[r2SCAN-D4/SMD//B3LYP-D4] the aqueous oxidation of the Ge-Si bond of GeH(OH)2-SiH3 (a cluster model of SiGe) by H2O2 with HF, 3 further explicit waters, etchant at 1 mol/L, its parts already together, multistep oxidation (remark: this method missed its lab check; no saddle was found, so a constrained structure stands in for it): Gibbs free energy of TS2 (Si–O bond formation) relative to the separated reactants at 25 °C = 17.8 kJ/mol, Gibbs free energy change at 25 °C on going from the separated reactants to transition state 4 (breaking of the Si-F bond) = 33.4 kJ/mol
[ωB97M-V/SMD//B3LYP-D4] aqueous-phase reaction Si(CH₂OH)(OH)₂-OSiH₃ + HF + H₃O⁺ breaking the Si-O bond (cluster model of a low-k film or silane monolayer), 1 M pre-complexed etchant, +3 explicit H2O, associative route (remark: this method missed its lab check; in ωB97M-V/SMD it lies below a neighboring minimum, so is no barrier from that side): ΔG(separated reactants → TS2) at 25 °C (H transfer) = 37.2 kJ/mol, Gibbs free energy of TS3 (Si-O bond cleavage) relative to the separated reactants at 25 °C = 22.9 kJ/mol
[ωB97M-V/C-PCM//B3LYP-D4] HO₂⁻-mediated oxidation of the Si-C linkage of Si(OSiH₃)₂(OH)-CH₃ (cluster model of low-k OSG) in water, 3 additional explicit water molecules, 1 M etchant, stepwise oxidation (remark: this method missed its lab check; probably too high, as this functional overestimates saddles with a long O-O bond): Gibbs energy of the second transition state relative to the separated reactants, C–O forms, Si–C breaks, O–O breaks and H transfer, 25 °C = 115.6 kJ/mol
[PBE0-D3(BJ)/SMD//B3LYP-D4] the aqueous cleavage of the Si-O bond of Si(CH3)2-O in the ring Si(CH3)2O(SiH2O) (a cluster model of a low-k organosilicate) by H3PO4, 3 further explicit waters, etchant at 1 mol/L, associative path (remark: this method missed its lab check; in ωB97M-V/SMD it lies below a neighboring minimum, so is no barrier from that side): ΔG(separated reactants → TS2) at 25 °C with 2 H transfers in TS2 = 36.8 kJ/mol
[ωB97M-V/C-PCM//B3LYP-D4] reaction in which Br₂ in water oxidizes the gallium–arsenic bond of the GaAs model cluster GaCl₂(H₂O)-AsH₂, 3 additional explicit water molecules, 1 M etchant, stepwise oxidation (remark: this method missed its lab check; in ωB97M-V/SMD it lies below a neighboring minimum, so is no barrier from that side; includes the metal's uptake of water; the metal may hold too few waters): G(TS2) − G(separated reactants) for the Ga–As bond-breaking step at 25 °C = -157.9 kJ/mol
[PBE0-D3(BJ)/SMD//B3LYP-D4] Si-H bond scission in Si(SiH₃)₂(OH)-H by OH⁻ and N(CH₃)₄⁺ in aqueous solution (model of silicon), 1 M pre-complexed etchant, +3 explicit H2O, associative route (remark: this method missed its lab check; no saddle was found, so a constrained structure stands in for it): G(TS2) − G(separated reactants) for the Si–H bond-breaking step at 25 °C = 41.1 kJ/mol
[ωB97M-V/C-PCM//B3LYP-D4] the aqueous cleavage of the Si-Si bond of Si(OH)-Si at a corner of a ten-atom cage cut from silicon and capped with H, as on a (111) face (a cluster model of silicon) by water (helped by H3PO4), 3 further explicit waters, etchant at 1 mol/L, associative path (remark: this method missed its lab check; no saddle was found, so a constrained structure stands in for it; in ωB97M-V/SMD it lies below a neighboring minimum, so is no barrier from that side): ΔG‡ of TS2 (Si–Si scission, 25 °C) measured from the separated reactants = 97.0 kJ/mol
[LC-ωPBE-D3(BJ)/SMD//B3LYP-D4] aqueous-phase germanium–silicon bond oxidation of Ge(OSiH₃)₂(SiH₃)-SiH₃ (a model cluster for SiGe covered by its native oxide) with H₂O₂ as the oxidant, 3 additional explicit water molecules, 1 M etchant, stepwise oxidation (remark: this method missed its lab check; no saddle was found, so a constrained structure stands in for it; in ωB97M-V/SMD it lies below a neighboring minimum, so is no barrier from that side): G(TS2) − G(separated reactants) for the Ge–Si bond-breaking step at 25 °C = 81.6 kJ/mol